{"formula": "scheelite-type hafnium silicate", "sg": "I4_1/a, #88", "xc": "DFT-r2SCAN", "bulk modulus B [GPa]": 257}
{"formula": "ScIrS3", "sg": "R-3", "xc": "DFT-r2SCAN", "bulk modulus B [GPa]": 117}
{"formula": "Sc3ZrGaSi2Te", "sg": "Cmcm", "xc": "DFT-r2SCAN", "bulk modulus B [GPa]": 62}
{"formula": "ZrCu", "sg": "P4/nmm, #129", "experiment": "ZrCu (amorphous): bulk modulus 101.2 GPa", "xc": "DFT-r2SCAN", "bulk modulus B [GPa]": 122}
{"formula": "LiMnO4 (lithium permanganate)", "sg": "Cmcm, #63", "xc": "r2SCAN+rVV10", "bulk modulus B [GPa]": 38}
{"formula": "HfFeAl", "sg": "Cmcm, #63", "xc": "DFT-r2SCAN", "bulk modulus B [GPa]": 130}
{"formula": "ScGeCl", "sg": "P4/nmm, #129", "xc": "r2SCAN+rVV10", "bulk modulus B [GPa]": 69}
{"formula": "Ta2WAgP2S2", "sg": "P-6m2, #187", "xc": "DFT-PBEsol", "bulk modulus B [GPa]": 153}